First-principles data

## quartz (silica) in P3221, Re_Si center, charge +2, spin 1/2, about C2 symmetry, nucleus: Re with 4 O at 1.77 Å, part of the defect and with the most spin
PBEsol on HSE06 geometries results
net spin on the atom (in its Voronoi cell): 0.612 electrons

## amorphous In-Ga oxide (In:Ga = 2:1), O atom (bonded to 4 In; 3.37 Å from the defect) at an O vacancy holding one H (charge +1; as H on metal; the missing O was bonded to 3 In and 1 Ga; nearest metals In at 2.2 Å, In at 2.2 Å, In at 2.2 Å, Ga at 2.3 Å and Ga at 4.0 Å)
DFT (r2SCAN) results
remark: such values missed their lab check; a learned potential made the glass
quadrupole coupling C_Q of ¹⁷O: -1.70 MHz
field-gradient asymmetry η: 0.69